SmYMn2AlGe2Si (space group Amm2) | r²SCAN | modulus of elasticity in shear 57 GPa | Young's modulus 139 GPa
Mg5SiP2 (space group Pmmn) | r2SCAN+rVV10 | average volume per atom 22 Å³ per atom
Ta2VN5 (space group Pm) | r²SCAN | net magnetic moment μ 0.0 μB per atom
tetragonal Mn2NiGa (space group I-4m2) | r²SCAN | D_calc 7.64 g/cm³ | formation energy with respect to competing phases 17 meV atom⁻¹ | density of states at the Fermi energy 0.64 per eV per atom
Ga6Se (space group P4/mmm) | r²SCAN | formation energy 0.1 eV/atom
CdTlAs (space group R-3m) | r²SCAN | net magnetic moment μ 0.0 μB per atom
ErMnO3 (space group Pnma) | r2SCAN+U | B0 181 GPa
As8O21 (space group C2), no spin | r²SCAN | calculated band gap 1.6 eV
WMoO2Cl4 (space group C2/m) | r2SCAN+U+rVV10 | B0 41 GPa
ZrMnAu2 (space group P4/mmm) | r²SCAN | formation energy -0.5 eV/atom
CdIn2SnAs4 (space group I-42m), (103) surface | r2SCAN+rVV10 | surface energy per unit area 0.7 J m⁻²
WMn2B4 (space group Immm) | r²SCAN | maximum local moment m_max 2.16 μB | saturation magnetization 0.82 T | absolute DOS spin polarization at EF 29 % | FM stabilisation energy against the most favourable competing order 19 meV per magnetic atom
TiNbMnNi (space group F-43m) | r²SCAN | maximum local moment m_max 0.76 μB | saturation magnetization 0.00 T | absolute DOS spin polarization at EF 0.00 % | FM stabilisation energy against the most favourable competing order -32.7 meV per magnetic atom
ordered Ge0.5Si0.5Se2 (space group Aea2) | r2SCAN+rVV10 | D_calc 4.29 g/cm³ | formation energy with respect to competing phases 4 meV atom⁻¹ | crystal binding energy relative to isolated atoms 3.68 eV/atom
luzonite Cu3AsS4 | r2SCAN+rVV10 | formation energy -0.3 eV/atom; vs observed: Cu3AsS4 (enargite, Pmn21): formation enthalpy -179 kJ/mol (298.15 K)
MnFe2O4 (space group Cmcm) | the RPA on the spins' coupling (on r2SCAN+U's orbitals) | E_AFM − EFM (RPA) -128 meV per magnetic atom
Na2CdOF2 (space group I4/mmm) | G0W0 from HSE06 | minimum direct G0W0 band gap (HSE06 starting point) 4.63 eV | Eg^dir − Eg (HSE06+G0W0) 1.85 eV
MnNb4Te4 (space group Ibam) | r2SCAN+rVV10 | average volume per atom 26 Å³ per atom
Cr4Si3 (space group Pbcm) | r²SCAN | D_calc 5.56 g/cm³ | formation energy with respect to competing phases 64 meV atom⁻¹ | crystal binding energy relative to isolated atoms 4.15 eV/atom | density of states at the Fermi energy 0.47 per eV per atom
Li2CrO3 (space group Fddd) | r2SCAN+U | average volume per atom 8 Å³ per atom
EuNi3N3 (space group C2/c) | r2SCAN+rVV10 | maximum local moment m_max 6.41 μB | saturation magnetization 0.00 T | absolute DOS spin polarization at EF 0.00 % | FM stabilisation energy against the most favourable competing order -8 meV per magnetic atom
Tl2InTaS5 (space group Cc) | r²SCAN | average volume per atom 26 Å³ per atom
Y2Ni2O5 (space group Pna21) | r2SCAN+U | formation energy -2.6 eV/atom
W3CrPt8 (space group Cmmm) | r²SCAN | D_calc 19.91 g/cm³ | formation energy with respect to competing phases 29 meV atom⁻¹ | crystal binding energy relative to isolated atoms 6.40 eV/atom | density of states at the Fermi energy 0.52 per eV per atom